First-principles data

Within ωB97X-D3(BJ), gaseous Pt(CO)3(SMe2) (name: tricarbonyl(dimethyl sulfide)platinum) is found to have a minimum Pt–C distance between central atom and ligand of 1.943 Å, a longest Pt–C distance from the central atom to a ligand of 1.955 Å, a Pt–S distance of 2.516 Å, a smallest ∠(C–Pt–C) of 114 degrees, a max. bond angle C-Pt-C of 115 degrees and a smallest carbon–platinum–sulfur angle of 103 degrees.